Formula; System; Functional; Remark; ¹⁷O quadrupolar coupling constant C_Q [MHz]; Quadrupole asymmetry parameter η
amorphous In-Ga oxide (In:Ga = 1:1); "O atom (bonded to 1 In and 2 Ga; 3.95 Å from the defect) at an O vacancy holding two H (charge +2; as one H on metal and a hydroxyl; the missing O was bonded to 1 In and 2 Ga; nearest metals Ga at 1.8 Å, Ga at 1.9 Å, In at 2.4 Å, Ga at 3.4 Å and In at 3.8 Å)"; DFT-r2SCAN; "such values missed their lab check; a learned potential made the glass"; 6.14; 0.50